## LiSb4Se4S4 in F-43m, cubic, element: Sb
r2SCAN+rVV10 results
range of the isomer shifts of ¹²¹Sb's sites: 0.00 mm/s
quadrupole coupling of ¹²¹Sb: 0.03 mm/s